When the (001) NaYIr3Si3 surface (space group P4/nmm) is calculated with r2SCAN, the surface energy is 0.3 J/m².
When BaTa16Re6As4 (space group P4/mmm) is calculated with r2SCAN+rVV10, the shear modulus is 85 GPa and the Young's modulus is 217 GPa.
When LiAlSiTe4 (space group I-4) is calculated with r2SCAN+rVV10, the bulk modulus is 27 GPa.
When Bi2Re3O12 (space group P-3m1) is calculated with r2SCAN, the shear modulus is 38 GPa and the Young's modulus is 98 GPa.